quartz (SiO2) in P3_221, no. 154, complex formed by the H interstitial and C substituting for Si, in its lowest form at each charge by DD-r2SCAN (remark: not checked against measurements) → ΔV_rel (q = +1, EF = EV) -16.6 Å3, relaxation volume in charge state +1 with the Fermi level at the conduction band minimum 4.1 Å3, slope of defect formation energy vs. (001) biaxial tensile strain, charge state +1, Fermi level at VBM 76 meV/%, strain derivative of the defect formation energy for uniaxial stress along [100] (tensile strain positive), charge state +1, EF at the VBM, minimum over defect orientations 0 meV/%, strain coefficient of the formation energy (tension positive) for uniaxial loading along [100] with free lateral relaxation, most positive over orientations, charge +1, Fermi level at EV 84 meV/%
B2 NiAl in Pm-3m, vanadium (V, which isn't a vacancy) on Al's site by RPBE (remark: not checked against measurements) → trace of the relaxation volume tensor 0.9 Å3, dE_f/dε for biaxial strain in the (001) plane, tension positive -5 meV/%, formation energy change per unit tensile strain under [100] uniaxial stress -2 meV/%
diamond-cubic Ge in Fd-3m, interstitial Ni, in the lowest form on its migration path by DFT-r2SCAN (remark: this method missed its lab check) → defect relaxation volume for q = 0 7.6 Å3
cubic Au in Fm-3m, no. 225, Y_Au at the (111) intrinsic stacking fault by r2SCAN (VASP) → V_rel (far from the fault) 8.5 Å3
anatase TiO2, complex formed by an O monovacancy and Al substituting for Ti, in its lowest form at each charge by DD-r2SCAN (remark: not checked against measurements) → ΔV_rel (q = +1, EF = EV) 3.6 Å3, relaxation volume in charge state +1 with the Fermi level at the conduction band minimum 3.3 Å3, slope of defect formation energy vs. (001) biaxial tensile strain, charge state +1, Fermi level at VBM 12 meV/%, strain derivative of the defect formation energy for uniaxial stress along [100] (tensile strain positive), charge state +1, EF at the VBM, minimum over defect orientations -66 meV/%, strain coefficient of the formation energy (tension positive) for uniaxial loading along [100] with free lateral relaxation, most positive over orientations, charge +1, Fermi level at EV 76 meV/%
cubic AuAl2 in Fm-3m, no. 225, Al self-interstitial, in an open site, not as a dumbbell, lowest such form found by DFT-r2SCAN → relaxation volume in a 96-site supercell 7.1 Å3, QTAIM charge of the Al interstitial atom 1.00 e
hexagonal VN in P-6m2, no. 187, H bound to the N vacancy, H next to 6 V and 8 N by DFT-r2SCAN (remark: rough, from a coarse k-mesh) → trace of the relaxation volume tensor 0.6 Å3
tetragonal Mo5Si3 in I4/mcm, no. 140, Cl substituting for Si, the 8h Si site by DFT-r2SCAN → relaxation volume in a 192-site supercell 3.1 Å3, nearest defect atom–Mo distance 2.43 Å, off-center displacement of the Cl defect atom 0.56 Å, net atomic charge of the Cl defect atom from Bader analysis -0.87 e
diamond cubic Si in Fd-3m, Sn on Si's site next to interstitial N, in its lowest form at each charge by DFT-HSE06 → ΔV_rel (q = +1, EF = EV) 17.1 Å3, relaxation volume in charge state +1 with the Fermi level at the conduction band minimum 14.3 Å3, lowest (most negative or least positive) strain derivative of the formation energy among defect orientations, (001) biaxial tension, charge state +1, Fermi level at the valence band maximum -217 meV/%, biaxial strain coefficient of the defect formation energy ((001) plane, tensile positive), highest value over all orientations, charge state +1, Fermi energy at the valence-band edge 38 meV/%, strain derivative of the defect formation energy for uniaxial stress along [110] (tensile strain positive), charge state +1, EF at the VBM, minimum over defect orientations -132 meV/%, strain coefficient of the formation energy (tension positive) for uniaxial loading along [110] with free lateral relaxation, most positive over orientations, charge +1, Fermi level at EV 99 meV/%
HfZrO4 in Pc, vacancy of O next to a vacancy of O, an ordered alloy, in its lowest form at each charge by DFT-r2SCAN (remark: not checked against measurements) → defect relaxation volume for q = 0 -4.1 Å3, dE_f/dε for biaxial strain in the (001) plane, tension positive, q = 0 15 meV/%, strain coefficient of the formation energy for uniaxial stress along [100], tension positive, charge state q = 0 13 meV/%
orthorhombic Ni2Si in Pnma, no. 62, interstitial O (O_i) diffusion, at the highest saddle for diffusion within the (001) plane, O next to 1 Si and 2 Ni by DFT-r2SCAN (remark: rough, from a coarse k-mesh) → trace of the relaxation volume tensor 12.0 Å3
4H-SiC in P63mc, interstitial Co, in the lowest form on its migration path by DFT-HSE06 (remark: not checked against measurements) → defect relaxation volume for q = 0 8.7 Å3
wurtzite GaN, complex formed by a N monovacancy and P substituting for N, in the lowest form on its migration path by DD-r2SCAN (remark: a rival form or path lies close; not checked against measurements) → ΔV_rel (q = +1, EF = EV) 12.9 Å3, relaxation volume in charge state +1 with the Fermi level at the conduction band minimum 18.9 Å3
cubic Sc2O3 in Ia-3, interstitial H next to interstitial H, in its lowest form at each charge by DFT-r2SCAN (remark: the pair may not be bound; not checked against measurements) → ΔV_rel (q = +2, EF = EV) 5.8 Å3, relaxation volume in charge state +2 with the Fermi level at the conduction band minimum 8.4 Å3, lowest (most negative or least positive) strain derivative of the formation energy among defect orientations, (001) biaxial tension, charge state +2, Fermi level at the valence band maximum -110 meV/%, biaxial strain coefficient of the defect formation energy ((001) plane, tensile positive), highest value over all orientations, charge state +2, Fermi energy at the valence-band edge -52 meV/%, strain derivative of the defect formation energy for uniaxial stress along [110] (tensile strain positive), charge state +2, EF at the VBM, minimum over defect orientations -60 meV/%, strain coefficient of the formation energy (tension positive) for uniaxial loading along [110] with free lateral relaxation, most positive over orientations, charge +2, Fermi level at EV -18 meV/%
hexagonal MoP in P-6m2, no. 187, Mo vacancy migration, self-diffusion by DFT-r2SCAN (remark: a structure wasn't relaxed in its final electronic state) → ΔV_rel (ground state) -2.9 Å3, relaxation volume ΔV_rel at the transition state 4.0 Å3
β-Si3N4, C substituting for N, in its lowest form at each charge by DFT-r2SCAN (remark: not checked against measurements) → ΔV_rel (q = +1, EF = EV) 1.7 Å3, relaxation volume in charge state +1 with the Fermi level at the conduction band minimum 4.0 Å3, slope of defect formation energy vs. (001) biaxial tensile strain, charge state +1, Fermi level at VBM -241 meV/%, formation energy change per unit tensile strain under [100] uniaxial stress, q = +1, EF at the valence band maximum -70 meV/%
hexagonal La2O3 in P-3m1, no. 164, N substituting for O, in its lowest form at each charge by DFT-HSE06 (remark: not checked against measurements) → ΔV_rel (q = -1, EF = EV) 3.3 Å3, relaxation volume in charge state -1 with the Fermi level at the conduction band minimum 2.5 Å3, slope of defect formation energy vs. (001) biaxial tensile strain, charge state -1, Fermi level at VBM -76 meV/%, formation energy change per unit tensile strain under [100] uniaxial stress, q = -1, EF at the valence band maximum -13 meV/%
orthorhombic TiSi2 in Cmcm, no. 63, H bound to the Si vacancy, the lowest of the inequivalent Si sites, H next to 3 Ti and 3 Si by DFT-r2SCAN (remark: rough, from a coarse k-mesh) → trace of the relaxation volume tensor -3.7 Å3
cubic RuSi in Pm-3m, no. 221, Si monovacancy by DFT-r2SCAN → relaxation volume in a 216-site supercell -6.5 Å3, vacancy-to-nearest-Ru distance 2.58 Å
diamond (C), substitutional Sc, in its lowest form at each charge by DFT-HSE06 → ΔV_rel (q = -1, EF = EV) 13.6 Å3, relaxation volume in charge state -1 with the Fermi level at the conduction band minimum 12.8 Å3, slope of defect formation energy vs. (001) biaxial tensile strain, charge state -1, Fermi level at VBM -703 meV/%, formation energy change per unit tensile strain under [110] uniaxial stress, q = -1, EF at the valence band maximum -348 meV/%
rock-salt MgO, Pt substituting for Mg, in its lowest form at each charge by DFT-r2SCAN (remark: not checked against measurements) → defect relaxation volume for q = 0 7.7 Å3
baddeleyite-type HfO2, Co interstitial, in the lowest form on its migration path by DFT-PBEsol (remark: a rival form or path lies close; not checked against measurements) → ΔV_rel (q = +2, EF = EV) 4.8 Å3, relaxation volume in charge state +2 with the Fermi level at the conduction band minimum 7.8 Å3
face-centered cubic Ir, substitutional Mg by DFT-PBEsol (remark: this method missed its lab check) → trace of the relaxation volume tensor 0.7 Å3, dE_f/dε for biaxial strain in the (111) plane, tension positive -25 meV/%, formation energy change per unit tensile strain under [100] uniaxial stress -7 meV/%
monoclinic InGaZnO4 in P2/m, no. 10, In-on-Zn antisite defect, with its cations ordered, in its lowest form at each charge by DFT-r2SCAN (remark: not checked against measurements) → ΔV_rel (q = +1, EF = EV) 9.2 Å3, relaxation volume in charge state +1 with the Fermi level at the conduction band minimum 12.3 Å3, slope of defect formation energy vs. (001) biaxial tensile strain, charge state +1, Fermi level at VBM 5 meV/%, formation energy change per unit tensile strain under [100] uniaxial stress, q = +1, EF at the valence band maximum -12 meV/%